First-principles data

In3PAsSb (Cm) by DFT-LDA (remark: doubtful: it includes the strain energy of another functional's geometry) → enthalpy of formation -0.15 eV atom⁻¹
lanthanum aluminum oxide (Imma) by MACE-MPA-0 (machine-learned potential) → enthalpy of formation -3.47 eV atom⁻¹; vs experiment: LaAlO3 (perovskite, R-3c): formation enthalpy = -1801.6 kJ/mol, or -3.7345 eV/atom (298 K)